DFT (PBEsol) run on Ca2Si2AsP2Br3 in Cm, No. 8 finished: mean distance from As to its nearest neighbour = 2.283 Å, mean distance from P to its nearest neighbour = 2.228 Å